Simulation summary

- La4PdNi (P4/mcc): MACE-MPA-0 (machine-learned potential) formation energy -0.4 eV per atom